Calculated properties

P4O7Se (space group P2_1/c, monoclinic), (010) surface plane; r2SCAN+rVV10; ionization potential 6.92 eV